Within PBEsol, MgZn₂SeTe₂ (P3m1) is found to have a density of 4.907 g/cm3, an average nearest-neighbor distance of 2.587 Å, an a of 4.260 Å, a lattice parameter c of 10.54 Å and an average of the 4 shortest interatomic distances from the Mg site of 2.678 Å.

Within PBEsol, Fe3Ni5 (R-3m) (at 7.5 GPa) is found to have a volume per atom of 10.3 Å^3/atom.

Within r2SCAN, W2Ru4IrPt (P1) is found to have a volume per atom of 14.2 Å^3/atom.

Fe₆Cu₃PdNi₂ intermetallic (P4/mmm) ((001) biaxial strain, ε∥ = -2.25%, ε⊥ = 0) was studied in HSE06, where its computed Eg equals 0.00 eV.

the thallium lithium chromium hydride Tl₂LiCrH₆ (P3̄m1) was studied in MS2, where its CBM effective mass equals 0.60 m_0.

In6P3AsSb2 (P3m1) was studied in r2SCAN, where its volume per atom equals 29.2 Å^3/atom.

Within PBEsol, BaPbTiNbO₆ (I4/mmm) (under 3 GPa pressure) is found to have a volume per atom of 12.6 Å^3/atom.

PdAg₂CuSn₂ intermetallic (Immm) (constrained to the NiAg₂CuSn₂ lattice) was studied in r2SCAN, where its DOS near EF (about ±0.2 eV) equals 0.350 states/eV per atom.

Within PBEsol, the lead cadmium selenide Pb₃CdSe₄ (R3̄m) is found to have a bulk modulus of 58 GPa.

Ta₂CoAl₃ intermetallic (P6₃/mmc) was studied in rSCAN (remark: doubtful: it includes the strain energy of another functional's geometry), where its formation energy per atom equals -0.43 eV per atom.

Mo₄GaGeC₂ (P6̄m2) (-4.5% axial strain in the [0001] direction) was studied in LDA, where its DOS near EF (about ±0.2 eV) equals 0.526 states/eV per atom.

Within WC, Co₂AlSn₂ intermetallic (P3̄m1) (+2% isotropic strain within the (101̄0) plane) is found to have a DOS near EF (about ±0.2 eV) of 0.376 states/eV per atom.